Simulation summary

The (0001) surface of MnCoGe [P63mc] was studied in r²SCAN (remark: on the Mn side of (0001), N next to Mn, H to Co), where its r2SCAN final-state (FS) energy of NH3 split into neighbouring adsorbates equals -0.43 eV.

Experimentally, In2Te3 (F-43m) has a formation enthalpy of -191.7 kJ/mol. Within rev-vdW-DF2, Bi2Te3-type indium(III) telluride [R-3m] is found to have a heat of formation of -0.24 eV/atom.

Within r²SCAN, monoclinic Ni2Te3O8 [C2/c] is found to have a V/N of 14.1 Å^3/atom.

Within HSE06, hexagonal LuAl3C3 [P6_3/mmc] is found to have a theoretical direct gap Eg^dir of 2.00 eV, a bandgap calculated with spin–orbit coupling (SOC) of 0.70 eV, a mass per unit volume of 5.72 g cm⁻³ and a ΔE vs. competing phases of -89 meV/atom.

orthorhombic Sc4Bi3Te [Cmmm] was studied in r²SCAN, where its V/N equals 26.7 Å^3/atom.

The (0001) face of hexagonal KGaGe [P6_3/mmc] was studied in r²SCAN, where its IP equals 0.87 eV.

The (01-1) surface of Ni7PtSi8 [P-1] (no spin) was studied in r²SCAN, where its surface energy per unit area equals 1.86 J m⁻².

tetragonal MgCdTe2 [P-4m2] was studied in r²SCAN+rVV10, where its hydrogenic donor ionization energy ED equals 30.1 meV, its donor Bohr radius equals 27.6 Å and its static relative permittivity εr screening a point charge equals 8.7.